DFT results

- AlBN₂ (R3m): PBEsol average ε∞ 4.884, zero-frequency electronic refractive index (directional average) 2.210, optical anisotropy Δn (ne − no) -0.014
- Zr₂Hf₃N₅ (R3̄m): PBEsol cell parameter a 3.192 angstrom, unit-cell edge length c 39.18 angstrom
- rutile VO2 (P42/mnm), (001) surface, 5.7 Å film: SevenNet-0 (machine-learned potential) surface energy γ 0.97 J/m2
- Al₂Ga₂P₃As (Cm), (010) slab, film thickness 3.9 Å: WC conduction band minimum below the vacuum level 3.65 eV
- TeS3 (Im-3m): PBE mean atomic volume 21.0 Å³/atom
- PtGe₂ (Pnnm), (010) slab, film thickness 12.6 Å: rSCAN electron work function 4.74 eV
- SnSi₂ (P3m1), (112̄0) slab, 6.2 Å slab, dangling bonds saturated with H: r²SCAN+rVV10 calculated smallest direct gap 1.657 eV
- CaBaF₄ (R3̄m), (112̄0) slab, film thickness 8.3 Å: PW91 (remark: doubtful: it includes the strain energy of another functional's geometry) surface energy γ 0.31 J/m2
- TiZrN (Pmn2₁): PBE cell parameter a 3.176 angstrom, b 5.203 angstrom, unit-cell edge length c 5.200 angstrom, ρ_calc 5.916 g/cm^3, average nearest-neighbor distance ⟨dNN⟩ 2.152 angstrom, smallest interatomic separation 2.100 angstrom
- Sn₄TeS₃ (Pm3̄m): r2SCAN formation enthalpy -0.28 eV per atom
- Al₃InP₄ (I4̄2m), neutral In-on-Al antisite (site 1 of 2), 32-atom host supercell: PBEsol average outward displacement of the defect's nearest neighbors 0.133 angstrom, largest displacement of a host atom 0.135 angstrom
- SnZrSe₄, two-dimensional structure: PBEsol calculated energy band gap 0.00 eV